According to DFT (r2SCAN), Sr2AgSb [R-3m] (remark: doubtful: the gap is so narrow that the bands may be inverted) has a hole conductivity effective mass (directional harmonic mean) of 0.082 mₑ.

According to DFT (r2SCAN), orthorhombic Ca₂Cd₂AsS₂Cl [#44] (remark: doubtful) has a hole conductivity effective mass (directional harmonic mean) of 1.089 mₑ.

At the DFT-PBEsol level, tetragonal Sr₂Au₂SSeF₂ [#99] (remark: doubtful: the gap is so narrow that the bands may be inverted) shows a hole conductivity effective mass (directional harmonic mean) of 0.387 mₑ.

According to DFT-PBEsol, monoclinic Ba₂Ag₅BiS₆ [#12] has a hole conductivity effective mass (directional harmonic mean) of 1.086 mₑ, a G_Hill of 22.16 GPa, a VRH-averaged elastic modulus E of 59.24 GPa, a VRH Poisson's ratio of 0.337, a vL (polycrystal) of 3.752 km/s and a polycrystalline transverse sound velocity of 1.861 km/s.

At the LDA+U level, tetragonal MgWO₄ [#88] (remark: doubtful) shows a hole conductivity effective mass (directional harmonic mean) of 1.879 mₑ.

According to DFT (LDA), tetragonal Tl₂ZnF₄ [#139] has a hole conductivity effective mass (directional harmonic mean) of 1.554 mₑ.

At the DFT (r2SCAN) level, cubic LiHfIrGe [#216] shows a hole conductivity effective mass (directional harmonic mean) of 0.613 mₑ.

At the DFT (r2SCAN) level, rhombohedral KNa₂Au₃Sb₂ [#166] (remark: doubtful: the gap is so narrow that the bands may be inverted) shows a hole conductivity effective mass (directional harmonic mean) of 0.139 mₑ.